Simulation summary

Crystal, Space group, Case, Method, Remark, Result
bare Ru(0001) slab, -, "reaction C2H5S* → C2H4 + SH* at a full inhibitor layer of ethanethiol (bound by EtSH → C2H5S* + ½ H2; 6.3 per nm²), slab cell with a surface area of 1.57 nm²", RPBE//r²SCAN+rVV10, r2SCAN+rVV10 missed its lab check on layers' densities and losses, reaction energy with products adsorbed 0.80 eV; ΔE_rxn (separated products) 0.47 eV; desorption energy of the gaseous by-product -0.33 eV
"free-standing ZrO2 slab (parent phase: monoclinic P21/c, orientation: (001), cation layers: 6)", -, with 1 adsorbed H2O per face in a 27 Å² surface unit cell, r²SCAN+rVV10, not checked against measurements, "average Bader charge on the cations of cation plane 1, counting inwards from the surface (mean of the two sides) 2.65 e; average Bader charge on the cations of cation plane 2, counting inwards from the surface (mean of the two sides) 2.67 e; average Bader charge on the cations of cation plane 3, counting inwards from the surface (mean of the two sides) 2.67 e"
"Sn-doped Si (Fd-3m, 9.2×10²⁰ cm⁻³, 1.85 at.% substitutional Sn)", -, "neutral dopants arranged periodically, fixed undoped r2SCAN cell, without spin-orbit interaction", LAK on r²SCAN geometries, not checked against measurements, "root-mean-square matrix element for electron scattering by dopants, multiplied by the cell volume, at wavevector transfer 1.09 Å⁻¹ and 0.14 eV from the band edge 8 eV Å³"
amorphous SiO2 film surface with an areal OH density of 4.1/nm², -, "AsH3 adsorbed, slab cell with a surface area of 1.45 nm²", transition-state theory on optB88-vdW//r²SCAN+rVV10, not checked against measurements; one patch of a glass that a learned potential made; the slab has a lower form, activation energy of non-dissociative desorption at 250 °C (Arrhenius) 0.38 eV; base-10 logarithm of the rate constant for desorption of the intact molecule in s⁻¹ at 150 °C 10.1; base-10 logarithm of the rate constant for desorption of the intact molecule in s⁻¹ at 250 °C 11.0; base-10 logarithm of the rate constant for desorption of the intact molecule in s⁻¹ at 350 °C 11.6; base-10 logarithm of the rate constant for desorption of the intact molecule in s⁻¹ at 450 °C 11.9
clean CoSi2(111) with the surface stacking sequence Si/Co/Si, -, "S atom (bonded to 2 O, and to Co of the surface) of intact adsorbed SO2, areal coverage of 0.91 per square nanometer", r²SCAN on r²SCAN+rVV10 geometries, -, "net Bader charge of the sulfur atom in the ground state 1.21 e; S Bader charge (core-hole state, incl. hole charge) 0.79 e; Bader electron gain ΔN of the adsorbate in response to core ionization (overestimates the transferred charge) 0.79"
β-Si3N4, -, "B-on-Si substitution neighboring interstitial H (B_Si–H_i), charge -1, spin 1/2, about C1 symmetry, nucleus: Si with 4 N at 1.73 to 1.76 Å, 2.63 Å from the atom with the most spin", HSE06, this charge is never the stable one; the isotropic part lacks core polarization, eigenvalue of A(²⁹Si) closest to zero -2.07 MHz; middle principal silicon-29 HFC value by magnitude -2.37 MHz; ²⁹Si HF tensor principal value A_ii (largest in magnitude) -3.45 MHz
amorphous oxide with a metal composition of In:Ga:Zn = 1:1:4, -, "Zn atom (bonded to 4 O; 2.36 Å from the defect) at interstitial H (charge -1; as a hydroxyl; nearest metals Zn at 2.4 Å, Zn at 2.4 Å, Ga at 3.1 Å, In at 3.4 Å and Ga at 3.4 Å)", r2SCAN, "not checked against measurements; a learned potential made the glass; metals trap two of the electrons, and in HSE06 such forms are almost never as stable as charge +1; without the cell's charged background, about 0.2 eV higher per unit of positive charge; with the core hole its sign may differ", initial-state Zn 1s binding energy relative to the average for zinc in the defect-free film -0.30 eV; initial-state Zn 1s core-level binding energy shift relative to the same atom in the defect-free structure -0.11 eV
C, "Fd-3m, cubic", "substitutional F (F_C), total magnetization (μB): 2 for q = -1, 1 for q = -2", DD-r²SCAN, -, offset ΔQ of the potential energy curve minima for charge states -1 and -2 0.63 amu^½ Å; maximum atomic displacement between charge states -1 and -2 0.13 angstrom
low-density a-InGaZnO4 (ρ = 5.53 g/cm³), -, "Zn atom (bonded to 4 O; 3.37 Å from the defect) at interstitial H (charge +1; as a hydroxyl; nearest metals Zn at 2.5 Å, Zn at 2.5 Å, In at 2.8 Å, Zn at 3.4 Å and In at 3.5 Å)", r2SCAN, such values missed their lab check; a learned potential made the glass, zinc-67 quadrupolar coupling C_Q 45.5 MHz; η_Q 0.46
isolated neutral Li–Mn diatomic system, -, "energies in the center-of-mass system, collision at zero impact parameter, lowest state found", scalar-relativistic PBE0, not checked against measurements, turning-point distance for a collision energy of 1 eV 1.867 angstrom; turning-point distance for a collision energy of 3 eV 1.530 angstrom; turning-point distance for a collision energy of 10 eV 1.127 angstrom; turning-point distance for a collision energy of 30 eV 0.859 angstrom; turning-point distance for a collision energy of 100 eV 0.615 angstrom; turning-point distance for a collision energy of 300 eV 0.4173 angstrom
"phosphorus-doped penta-PdSe2 monolayer, phosphorus on the selenium site, free-standing", -, -, r²SCAN+rVV10, -, preferred charge state when the Fermi level lies at the middle of the band gap 0.00 e
bare AlN(10-10), -, "etch step Br2(g) → Br (on 1 Al and 1 N) + Br (on 1 Al) (Br2 breaking its Br-Br bond), 0.93 nm² cell", r²SCAN+rVV10, charges from the smooth valence density, net charge of the gas-derived atoms at the transition state from Bader analysis -0.53 e; Bader charge summed over all atoms from the incoming gas in the adsorbed-product configuration -0.87 e